{"formula": "trigonal ZrSSe", "sg": "P3m1", "case": "2D form, 2L", "xc": "HSE06@PBE", "remark": "doubtful: the k-mesh, or the interpolation on it, may be too coarse", "ionization energy [eV]": 6.13}
{"formula": "In₃AlGa₂Se₆", "case": "2D form", "xc": "HSE06@PBE", "remark": "doubtful", "ionization energy [eV]": 6.42}